{"compound": "Na2BeB2O5", "space_group": "C2/c", "method": "r2SCAN", "modulus of elasticity in shear [GPa]": 33.8, "Young modulus [GPa]": 86.1, "transverse contraction ratio": 0.27, "mass per unit volume [g/cc]": 2.53, "B [GPa]": 46.7, "universal anisotropy factor A_U": 4.1}
{"compound": "Sc4Ni7Ge6", "space_group": "Im-3m", "method": "r2SCAN", "modulus of elasticity in shear [GPa]": 69.4, "Young modulus [GPa]": 178, "transverse contraction ratio": 0.29, "mass per unit volume [g/cc]": 7.00, "B [GPa]": 138, "universal anisotropy factor A_U": 0.06}
{"compound": "SrMgCu", "space_group": "P-62m", "method": "r2SCAN", "modulus of elasticity in shear [GPa]": 13.3, "Young modulus [GPa]": 35.5, "transverse contraction ratio": 0.33, "mass per unit volume [g/cc]": 3.77, "B [GPa]": 34.6, "universal anisotropy factor A_U": 0.55}
{"compound": "Li2Ba2ThSe5", "space_group": "C2/m", "method": "r²SCAN+rVV10", "modulus of elasticity in shear [GPa]": 21.5, "Young modulus [GPa]": 54.3, "transverse contraction ratio": 0.26, "mass per unit volume [g/cc]": 5.49, "B [GPa]": 36.6, "universal anisotropy factor A_U": 0.65}